Cd1 Ga4 P4 Se1 (R3m), +3.6% shear strain between [1-100] and [11-20]
functional: HSE06
mean distance to the nearest neighbour: 2.386 Å
shortest distance from Ga to its first shell of neighbours: 2.364 Å
longest distance from Ga to its first shell of neighbours: 2.423 Å

α-Al, +1.12% shear strain between [001] and [110]
functional: r2SCAN
mean distance to the nearest neighbour: 2.813 Å
shortest distance from Al to its first shell of neighbours: 2.813 Å
longest distance from Al to its first shell of neighbours: 2.836 Å

V-Ta compound VTa3 (P4/mmm), on the lattice of VW3
functional: r2SCAN
mean distance to the nearest neighbour: 2.704 Å
mean distance from the Ta site to its 8 nearest neighbours: 2.704 Å

yttrium scandium gallium nitride (YScGaN3) (P3m1), +1.5% uniaxial strain along [1-100], other dimensions held
functional: r2SCAN
mean distance to the nearest neighbour: 2.257 Å
shortest distance from N to its first shell of neighbours: 2.206 Å
longest distance from N to its first shell of neighbours: 2.371 Å